When tetragonal W$_7$Ge (P4/mmm, No. 123) is calculated with r2SCAN, the mass density is 18.01 g/cm^3, the atomization energy per atom is 7.30 eV/atom and the total DOS at the Fermi energy is 0.508 per eV per atom.

When orthorhombic MgCrO$_4$ (Pnma, No. 62) is calculated with r2SCAN, the mass density is 3.06 g/cm^3, the formation energy with respect to competing phases is 50 meV/atom and the atomization energy per atom is 4.99 eV/atom.

We ran r2SCAN on hexagonal Ti$_3$O (P6$_3$22, No. 182) and found that its mass density is 4.89 g/cm^3, its formation energy with respect to competing phases is 17 meV/atom, its atomization energy per atom is 5.74 eV/atom and its total DOS at the Fermi energy is 0.81 per eV per atom.

When tetragonal BeS$_2$O$_7$ (P$\bar{4}$2$_1$m, No. 113) is calculated with r2SCAN+rVV10, the mass density is 2.64 g/cm^3, the formation energy with respect to competing phases is 50 meV/atom and the atomization energy per atom is 4.62 eV/atom.

We ran r2SCAN on trigonal Cd$_3$Si$_2$I$_6$F$_8$ (P$\bar{3}$, No. 147) and found that its mass density is 3.91 g/cm^3, its formation energy with respect to competing phases is 12 meV/atom and its atomization energy per atom is 3.52 eV/atom.

We ran r2SCAN on Tc3Si (C2/m) and found that its mass density is 9.94 g/cm^3, its formation energy with respect to competing phases is -26 meV/atom, its atomization energy per atom is 6.20 eV/atom and its total DOS at the Fermi energy is 0.54 per eV per atom. When Tc3Si (phase not stated) is measured, the density is 9.822 g/cm³ (X-ray).

When monoclinic BaHf$_{12}$C$_3$N$_{12}$ (C2/m, No. 12) is calculated with r2SCAN, the mass density is 10.39 g/cm^3, the formation energy with respect to competing phases is 3 meV/atom, the atomization energy per atom is 7.36 eV/atom and the total DOS at the Fermi energy is 0.09 per eV per atom.

When orthorhombic CaIrSi (Pnma, No. 62) is calculated with PBEsol, the mass density is 8.25 g/cm^3, the formation energy with respect to competing phases is 31 meV/atom and the total DOS at the Fermi energy is 0.46 per eV per atom.

When monoclinic ScTi$_5$N$_3$ (C2/m, No. 12) is calculated with PBEsol, the mass density is 4.70 g/cm^3, the formation energy with respect to competing phases is 42 meV/atom and the total DOS at the Fermi energy is 0.42 per eV per atom.

When trigonal Zr$_2$PbO (P$\bar{3}$m1, No. 164) is calculated with r2SCAN, the mass density is 8.53 g/cm^3, the formation energy with respect to competing phases is 273 meV/atom, the atomization energy per atom is 5.63 eV/atom and the total DOS at the Fermi energy is 0.48 per eV per atom.

When monoclinic Mg$_4$TiMo$_3$O$_{12}$ (Cm, No. 8) is calculated with r2SCAN, the mass density is 4.76 g/cm^3, the formation energy with respect to competing phases is 25 meV/atom and the atomization energy per atom is 5.79 eV/atom.

When tetragonal Cs$_5$Ac$_5$Ta$_6$Nb$_4$O$_{35}$ (P4, No. 75) is calculated with r2SCAN, the mass density is 7.18 g/cm^3, the formation energy with respect to competing phases is -2 meV/atom and the atomization energy per atom is 6.69 eV/atom.

When tetragonal Ba$_4$Ta$_6$O$_{13}$ (I4/mmm, No. 139) is calculated with r2SCAN, the mass density is 9.38 g/cm^3, the formation energy with respect to competing phases is 70 meV/atom, the atomization energy per atom is 6.93 eV/atom and the total DOS at the Fermi energy is 0.18 per eV per atom.

When Ni3Rh2AgGa4Bi (P4/nmm) is calculated with r2SCAN, the mass density is 10.15 g/cm^3, the formation energy with respect to competing phases is 66 meV/atom, the atomization energy per atom is 4.13 eV/atom and the total DOS at the Fermi energy is 0.31 per eV per atom.

We ran r2SCAN on Sr5Ge3H (I4/mcm) and found that its mass density is 4.21 g/cm^3, its formation energy with respect to competing phases is -3 meV/atom, its atomization energy per atom is 3.23 eV/atom and its total DOS at the Fermi energy is 0.48 per eV per atom.

We ran r2SCAN on monoclinic MgSc$_4$Al$_6$O$_{16}$ (C2, No. 5) and found that its mass density is 3.61 g/cm^3, its formation energy with respect to competing phases is 122 meV/atom and its atomization energy per atom is 6.52 eV/atom.

When trigonal Cu$_7$Se$_4$ (P$\bar{3}$m1, No. 164) is calculated with r2SCAN, the mass density is 6.37 g/cm^3, the formation energy with respect to competing phases is 27 meV/atom, the atomization energy per atom is 3.54 eV/atom and the total DOS at the Fermi energy is 0.31 per eV per atom.

We ran r2SCAN on monoclinic La$_3$V$_2$O$_7$ (C2/m, No. 12) and found that its mass density is 6.65 g/cm^3, its formation energy with respect to competing phases is 22 meV/atom and its atomization energy per atom is 6.70 eV/atom.

When Be3In2Si6O18 (P6/mcc) is calculated with r2SCAN, the mass density is 3.22 g/cm^3, the formation energy with respect to competing phases is 5 meV/atom and the atomization energy per atom is 6.11 eV/atom.

We ran r2SCAN+rVV10 on tetragonal Cs$_4$PtSn$_9$ (I4mm, No. 107) and found that its mass density is 4.90 g/cm^3, its formation energy with respect to competing phases is 40 meV/atom and its atomization energy per atom is 3.22 eV/atom.

When orthorhombic ThRu$_3$ (Cmcm, No. 63) is calculated with r2SCAN, the mass density is 12.43 g/cm^3, the formation energy with respect to competing phases is 142 meV/atom, the atomization energy per atom is 6.34 eV/atom and the total DOS at the Fermi energy is 0.77 per eV per atom.

We ran r2SCAN on orthorhombic Mg$_2$OSe (Pmmn, No. 59) and found that its mass density is 3.95 g/cm^3, its formation energy with respect to competing phases is 71 meV/atom and its atomization energy per atom is 4.35 eV/atom.

We ran r2SCAN on tetragonal LaMgGe (P4/nmm, No. 129) and found that its mass density is 5.26 g/cm^3, its atomization energy per atom is 3.89 eV/atom and its total DOS at the Fermi energy is 0.297 per eV per atom.

We ran r2SCAN+rVV10 on TlIn3(BO3)4 (R-3c) and found that its mass density is 6.11 g/cm^3, its formation energy with respect to competing phases is 3 meV/atom and its atomization energy per atom is 5.67 eV/atom.